When a surface Ge atom (bonded to 3 Ge, and to Cl of the adsorbate; 0.6 Å below the adsorbate-free surface's top heavy atom; one of 2 alike) beside the adsorbed product of the step HfCl4 → HfCl3* + Cl* on clean Ge(100)-p(2×2) with buckled dimers (adsorbed at a surface density of 0.78 × 10¹⁴ per cm²) is calculated with HSE06 ΔSCF on r²SCAN+rVV10 geometries (remark: its lab check passed, but had no case like this; a 3p hole stands in for the 3d one; the product may have lower forms), the core-level Ge 3d5/2 binding energy (from the vacuum level of the adsorbate-free surface, calibrated to one measured line) is 34.20 eV and the core-level Ge 3d5/2 binding-energy shift (relative to the substrate's own line) is 0.38 eV.